| compound | space group | functional | hyperbolic bandwidth [eV] | average interband contribution to Im(ε) in the 800–2500 nm range |
|---|---|---|---|---|
| LaScAu | P4/nmm, tetragonal | r2SCAN meta-GGA | 0.00 | 22 |
| In3Ga12Al | P4/mmm, tetragonal | r2SCAN meta-GGA | 0.00 | 108 |